1. ZnHg2S3 (Cmc21, #36), temperature: 300, bands: hse06, carriers: electrons, doping: 18: AMSET without the carriers' screening of phonons (r²SCAN's bands fitted to HSE06's, without spin-orbit coupling) Seebeck coefficient with 10¹⁸ electrons per cm³ at 300 K by AMSET -212 μV/K, peak power factor with electrons at 300 K by AMSET 2.2 μW/(cm K²), peak power factor with electrons at 300 K by AMSET along the best axis 2.2 μW/(cm K²), ratio of the best axis's peak power factor with electrons at 300 K by AMSET to the worst axis's at that doping 1.1, peak figure of merit with electrons at 300 K for an assumed lattice 0.06